According to DFT (PBE), MgFeO2 in #166 (biaxially strained by -0.8% in the (0001) plane) has a magnetization M of 1.00 μB/atom.